Calculated properties

crystal	system	method	theoretical Eg [eV]
ZrHfS4	nanosheet	LAK	1.67